[PBEsol on HSE06 geometries] α-alumina, Al vacancy (V_Al), charge -1, spin 1, about C1 symmetry, nucleus: Al with 6 O at 1.83 to 1.99 Å, 1.93 Å from the atom with the most spin: ²⁷Al quadrupolar coupling constant = 3.17 MHz, spin density integrated over the atom's Voronoi cell = -0.003 electrons